Formula & Space group & Case & Theory & Average nearest-neighbor distance ⟨dNN⟩ [angstrom] & Vertical distance between the film's topmost and bottommost nuclei [angstrom] & Smallest interatomic separation [angstrom] \\
\hline
MgNi5P2 & Immm & (010) surface, 9.6 Å film & r2SCAN & 2.230 & 8.465 & 2.093 \\